Calculated properties

compound & case & theory & remark & result \\
\hline
amorphous In-Ga-Zn oxide (In:Ga:Zn = 2:3:1) & O atom (bonded to 3 Ga; 2.92 Å from the defect) at interstitial H (charge +1; as a hydroxyl; nearest metals Ga at 2.3 Å, Ga at 2.5 Å, Ga at 2.5 Å, Ga at 2.9 Å and Zn at 3.0 Å) & HSE06 on r2SCAN geometries & such values missed their lab check; a learned potential made the glass; includes a lasting rearrangement of the glass & NQCC C_Q for ¹⁷O 6.12 MHz \\
amorphous In-Ga mixed oxide with a molar In-to-Ga ratio of 1:2 & O atom (bonded to 1 In and 2 Ga; 3.23 Å from the defect) at an O vacancy with one H 2.3 Å away (charge -1; as H on metal; the missing O was bonded to 1 In and 3 Ga; the metals nearest to the vacant site are Ga at 1.6 Å, Ga at 1.7 Å, Ga at 2.3 Å, In at 2.7 Å and Ga at 3.3 Å) & HSE06 on r2SCAN geometries & such values missed their lab check; a learned potential made the glass; metals trap two of the electrons, and in HSE06 such forms are almost never as stable as charge +1 & NQCC C_Q for ¹⁷O 5.70 MHz \\
amorphous indium gallium zinc oxide with an atomic ratio of In:Ga:Zn = 1:1:2 & O atom (bonded to 1 In, 1 Ga and 2 Zn; 3.68 Å from the defect) at an O vacancy holding two H (charge +2; as one H on metal and a hydroxyl; the missing O was bonded to 1 Ga and 2 Zn; nearest metals Ga at 1.9 Å, Zn at 2.0 Å, Zn at 2.5 Å, Ga at 3.3 Å and Zn at 3.4 Å) & LAK on r2SCAN geometries & such values missed their lab check; a learned potential made the glass & NQCC C_Q for ¹⁷O 1.96 MHz \\
amorphous In-Ga mixed oxide with a molar In-to-Ga ratio of 1:5 & O atom (bonded to 3 Ga; 3.99 Å from the defect) at an O vacancy holding two H (charge 0; as two H on metals; the missing O was bonded to 1 In and 2 Ga; nearest metals Ga at 2.0 Å, In at 2.0 Å, Ga at 2.4 Å, Ga at 3.0 Å and Ga at 3.2 Å) & HSE06 on r2SCAN geometries & such values missed their lab check; a learned potential made the glass & NQCC C_Q for ¹⁷O 6.21 MHz \\
amorphous Ga-Zn mixed oxide with a molar Ga-to-Zn ratio of 1:2 & O atom (bonded to 1 Ga and 3 Zn at 1.90 to 2.30 Å) (the higher in coupling of 2 such), defect-free, quenched sample 5 & HSE06 on r2SCAN geometries & such values missed their lab check; a learned potential made the glass & NQCC C_Q for ¹⁷O 5.03 MHz \\
amorphous In-Ga-Zn oxide (In:Ga:Zn = 5:1:6) & O atom (bonded to 2 In and 1 Ga; 3.87 Å from the defect) at interstitial H (charge -1; as H on metal; nearest metals Zn at 1.6 Å, In at 2.0 Å, Zn at 2.4 Å, Zn at 2.6 Å and Zn at 3.2 Å) & HSE06 on r2SCAN geometries & such values missed their lab check; a learned potential made the glass; usually not the lowest form at this charge; includes a lasting rearrangement of the glass & NQCC C_Q for ¹⁷O -5.24 MHz \\
amorphous Ga-Zn mixed oxide with a molar Ga-to-Zn ratio of 2:1 & O atom (bonded to 1 Ga and 3 Zn; 3.66 Å from the defect) at an O vacancy holding one H (charge -1; as H on metal; the missing O was bonded to 2 Ga and 2 Zn; nearest metals Ga at 1.8 Å, Zn at 2.1 Å, Zn at 2.1 Å, Ga at 2.4 Å and Ga at 3.3 Å) & LAK on r2SCAN geometries & such values missed their lab check; a learned potential made the glass; metals trap two of the electrons; includes a lasting rearrangement of the glass & NQCC C_Q for ¹⁷O -3.88 MHz \\
amorphous In$_{2}$O$_{3}$ (a-In$_{2}$O$_{3}$) & O atom (bonded to 4 In; 3.88 Å from the defect) at interstitial H (charge -1; as a hydroxyl; nearest metals In at 2.4 Å, In at 2.5 Å, In at 2.7 Å, In at 2.9 Å and In at 2.9 Å) & DFT (r2SCAN) & such values missed their lab check; a learned potential made the glass; it may ionize in a larger cell; metals trap two of the electrons, and in HSE06 such forms are almost never as stable as charge +1; includes a lasting rearrangement of the glass & NQCC C_Q for ¹⁷O 3.09 MHz; EFG asymmetry parameter η 0.59 \\
amorphous In-Zn mixed oxide with a molar In-to-Zn ratio of 1:2 & O atom (bonded to 3 In and 1 Zn; 3.14 Å from the defect) at interstitial H (charge -1; as H on metal; nearest metals Zn at 1.6 Å, Zn at 1.8 Å, Zn at 2.5 Å, In at 2.9 Å and Zn at 3.3 Å) & LAK on r2SCAN geometries & such values missed their lab check; a learned potential made the glass; usually not the lowest form at this charge & NQCC C_Q for ¹⁷O -1.91 MHz \\
amorphous In-Ga-Zn oxide (In:Ga:Zn = 1:3:6) & O atom (bonded to 1 Ga and 3 Zn; 3.09 Å from the defect) at an O vacancy (charge +2; the missing O was bonded to 2 Ga and 1 Zn; nearest metals Ga at 1.6 Å, Ga at 2.0 Å, Zn at 2.4 Å, Ga at 3.3 Å and Zn at 3.3 Å) & LAK on r2SCAN geometries & such values missed their lab check; a learned potential made the glass; includes a lasting rearrangement of the glass & NQCC C_Q for ¹⁷O 3.38 MHz \\
amorphous indium gallium zinc oxide with an atomic ratio of In:Ga:Zn = 3:2:1 & O atom (bonded to 1 In, 1 Ga and 1 Zn at 1.84 to 2.09 Å), defect-free, quenched sample 4 & HSE06 on r2SCAN geometries & such values missed their lab check; a learned potential made the glass; the sign means little, as η is near 1 & NQCC C_Q for ¹⁷O 5.43 MHz \\
amorphous In-Zn mixed oxide with a molar In-to-Zn ratio of 5:1 & O atom (bonded to 3 In; 3.60 Å from the defect) at an O vacancy (charge +2; the missing O was bonded to 4 In; nearest metals In at 2.3 Å, In at 2.7 Å, In at 2.7 Å, In at 2.9 Å and In at 3.5 Å) & DFT (r2SCAN) & such values missed their lab check; a learned potential made the glass; includes a lasting rearrangement of the glass & NQCC C_Q for ¹⁷O 3.69 MHz; EFG asymmetry parameter η 0.51 \\